First-principles data

crystal, space group, functional, result
Ag2AuPSe4, I-4, r²SCAN+rVV10, V_zz at the P nucleus 0.165 ×10²¹ V/m²; η_Q(P) 0.00; V_zz at the Se nucleus 41.9 ×10²¹ V/m²; η_Q(Se) 0.19
NiGeTe, P21/c, r2SCAN, V_zz at the Ni nucleus -0.75 ×10²¹ V/m²; η_Q(Ni) 0.92; magnitude of e²qQ/h at the Ni site 2.94 MHz; highest Ni NQR frequency 1.67 MHz; V_zz at the Ge nucleus 11.1 ×10²¹ V/m²; η_Q(Ge) 0.51
ScRh3O6 (scandium rhodium oxide), Cmmm, r2SCAN, V_zz at the Sc nucleus 7.45 ×10²¹ V/m²; η_Q(Sc) 0.11; magnitude of e²qQ/h at the Sc site 39.6 MHz; highest Sc NQR frequency 8.48 MHz
Ag2PoAt, P-1, r²SCAN+rVV10, V_zz at the Po nucleus 103 ×10²¹ V/m²; η_Q(Po) 0.61; V_zz at the At nucleus 38.3 ×10²¹ V/m²; η_Q(At) 0.29
C6H8CdI2N4, C2/c, r²SCAN+rVV10, V_zz at the Cd nucleus -8.90 ×10²¹ V/m²; η_Q(Cd) 0.06; V_zz at the I nucleus -17.9 ×10²¹ V/m²; η_Q(I) 0.06; magnitude of e²qQ/h at the I site 298 MHz; highest I NQR frequency 89.4 MHz
La2Zn2Al3 intermetallic, C2/m, r2SCAN, V_zz at the La nucleus 5.30 ×10²¹ V/m²; η_Q(La) 0.30; magnitude of e²qQ/h at the La site 26.4 MHz; highest La NQR frequency 5.61 MHz; V_zz at the Zn nucleus -2.83 ×10²¹ V/m²; η_Q(Zn) 0.91
Nb5ZnSb2 (niobium zinc antimonide), I4/mcm, r2SCAN, V_zz at the Zn nucleus 1.06 ×10²¹ V/m²; η_Q(Zn) 0.00; magnitude of e²qQ/h at the Zn site 3.14 MHz; highest Zn NQR frequency 0.942 MHz; V_zz at the Sb nucleus 13.5 ×10²¹ V/m²; η_Q(Sb) 0.31
CeAgGe (cerium silver germanide), P63mc, r2SCAN, V_zz at the Ag nucleus 12.3 ×10²¹ V/m²; η_Q(Ag) 0.01; V_zz at the Ge nucleus 0.71 ×10²¹ V/m²; η_Q(Ge) 0.06; magnitude of e²qQ/h at the Ge site 3.39 MHz; highest Ge NQR frequency 0.564 MHz